crystal & symmetry & theory & result \\
\hline
Zr$_2$TiAl$_3$ & #194 & r2SCAN & elastic constant C$_{13}$ 74.3 GPa; elastic constant C$_{33}$ 200 GPa \\
Fe5Si & C2/m & r2SCAN & elastic constant C$_{46}$ -29.2 GPa \\